First-principles data

Compound, Case, Theory, Result
the second transition state in the aqueous cleavage of the Ge-Si bond of GeH(SiH3)(OH)-SiH3 (a cluster model of SiGe) by NH2O⁻, "3 further explicit waters, etchant at 1 mol/L, direct path with no adduct; at this point: H transfer", B3LYP-D4/C-PCM, Ge–Si(leaving group) distance 4.139 angstrom; magnitude of the imaginary wavenumber 1119 cm-1
intermediate in the aqueous oxidation of the Ge-Si bond of GeH(SiH3)2-SiH3 (a cluster model of SiGe) by H2O2 with NH3, "3 further explicit waters, etchant at 1 mol/L, its parts already together, multistep oxidation; at this point: with the bond whole", B3LYP-D4/C-PCM, Ge–Si(leaving group) distance 2.403 angstrom
first transition state in the aqueous oxidation of the Ge-Si bond of Ge(SiH3)3-SiH3 (a cluster model of SiGe) by H2O2 with HF, "3 further explicit waters, etchant at 1 mol/L, its parts already together, multistep oxidation; at this point: Si-O forms and 2 H transfers", B3LYP-D4/C-PCM, Ge–Si(leaving group) distance 2.418 angstrom; magnitude of the imaginary wavenumber 521 cm-1
second intermediate in the aqueous cleavage of the Ge-Si bond of GeH3-SiH3 (a cluster model of SiGe) by F⁻ with NH4⁺, "3 further explicit waters, etchant at 1 mol/L, its parts already together, direct path with no adduct; at this point: with the bond broken and a new group on the center", B3LYP-D4/C-PCM, Ge–Si(leaving group) distance 4.579 angstrom